initially bare CoSi2(111), ending in a Si-Co-Si trilayer, after adsorbing 0.9 F per nm², in-plane supercell area: 1.10 nm2
functional: r2SCAN+rVV10
mean net atomic charge (Bader) before modification, surface Si that gains 1 added F neighbours: 0.41 e
mean Bader charge of surface Si bonded to 1 added F, after modification: 1.18 e
starting mean length of the surviving Si–Co back bonds at surface Si to which 1 added F will be bonded: 2.264 Å
avg. Si-Co back bond length, modified surface, intact bonds, surface Si with 1 added F: 2.309 Å

monoclinic zirconium dioxide, substitutional C on the O site (CO), charge +2, spin 1, on the O site with 3 Zr at a mean 2.09 Å, about C1 symmetry, nucleus: Zr with 6 O at 2.03 to 2.32 Å and 1 C at 2.44 Å, 2.44 Å from the atom with the most spin
functional: DD-PBE0 on HSE06 geometries
remark: this charge is never the stable one; the ground state is unsure; the isotropic part lacks core polarization
⁹¹Zr dipolar hyperfine term T (A∥ = a_iso + 2T): -5.43 MHz

aluminum (Fm-3m), O atoms randomly occupying interstitial sites, 2.9 defects per 100 lattice sites
functional: LDA on PBEsol geometries
density of states at the Fermi level: 0.39 states/(eV atom)

clean (111) surface of rhodium, surface Rh atom (bonded to 9 Rh, and to N and Ta of the adsorbate; 0.3 Å above the adsorbate-free surface's top heavy atom) beside intact adsorbed Ta(NMe2)5, adsorption density 1.01 nm⁻²
functional: r2SCAN+rVV10
remark: at best metastable, as a reacted form is lower
minimum Rh–Rh bond length: 2.68 Å
Rh-Rh bond length (max): 2.88 Å
rhodium–nitrogen bond distance to the adsorbate: 2.13 Å
rhodium–tantalum bond distance to the adsorbate: 2.76 Å

GeF2(NH2) + F⁺ + 2e⁻ channel in the electron ionization of gas-phase GeF3(NH2)
functional: ωB97M-V//ωB97X-D3(BJ)
remark: not checked against measurements
thermochemical onset at 0 K: 22.74 eV

tetragonal (P42/nmc) ZrO2 with Al on 6.25% of the cation sites, compensating vacancies on 1.56% of the O sites and uncompensated vacancies on 1.56% of the O sites, stress-free, one quasi-random Zr30Al2O62 cell
functional: PBEsol
remark: the same calculation in r2SCAN+rVV10 missed its lab check
mean static relative permittivity at constant strain: 43.9
smallest principal component of the clamped static dielectric tensor: 21.3
intermediate principal value of the clamped static dielectric tensor: 50.4
highest principal static k value at fixed strain: 59.9

amorphous In-Ga-Zn oxide (In:Ga:Zn = 2:1:1), In atom (bonded to 5 O; to 4 O without the defect; 3.86 Å from the defect) at interstitial H (charge -1; as H on metal; nearest metals In at 1.8 Å, In at 2.3 Å, Zn at 2.4 Å, Zn at 3.0 Å and Zn at 3.1 Å)
functional: r2SCAN
remark: such values missed their lab check, which had only other elements; a learned potential made the glass; usually not the lowest form at this charge
quadrupole coupling constant C_Q of ¹¹⁵In: 242 MHz
quadrupole asymmetry parameter η: 0.58

hydroxylated monoclinic HfO2(-111), with 2.3 terminal OH and 2.3 bridging OH per nm², Br atom (bonded to Hf of the surface; accepting an H bond from O) of reacted HfBr4 (split into Br3Hf (on Hf and O) and Br (on Hf)), coverage 0.76 per nm²
functional: r2SCAN ΔSCF on r2SCAN+rVV10 geometries
remark: its lab check passed, but had no case like this; other products may be lower
BE(Br 3d5/2) relative to E_vac of the surface prior to adsorption (single-line experimental calibration): 73.04 eV

self-trapped holes (a peroxide at charge +2) in amorphous In-Zn oxide (In:Zn = 1:5), on atoms within a few Å of an O site at the top of the valence band, originally bonded to Zn at 1.88 Å, Zn at 2.01 Å, Zn at 2.06 Å, Zn at 2.09 Å, Fermi level at the conduction band minimum, against the perfect film
functional: DD-PBE0
remark: a learned potential made the glass; not checked against measurements, and a related check on crystals missed; a single hole may be bound too weakly; one site in one model
E_form, charge state +1: 1.84 eV

α-quartz SiO2 (P3221), vacancy of O next to interstitial H, charge 0, spin 1/2, about C1 symmetry, nucleus: O with 2 Si at 1.61 to 1.62 Å, 3.36 Å from the atom with the most spin
functional: HSE06
remark: this charge is never the stable one
N_p↑ − N_p↓ in the atom's PAW sphere: 0.008 electrons

wurtzite GaN with Sr on 8.33% of the cation sites and Ti on 8.33% of the cation sites, stress-free, one quasi-random Ga40Sr4Ti4N48 cell, lowest unconstrained path found for polarization reversal in 48 formula units
functional: r2SCAN
remark: not checked against measurements; may be too low
polarization switching barrier: 83.9 meV per formula unit

the reaction NH2NH* → NHNH* + H* on W(110)
functional: r2SCAN+rVV10//rev-vdW-DF2
remark: not checked against measurements
reaction energy with each species adsorbed separately: -0.98 eV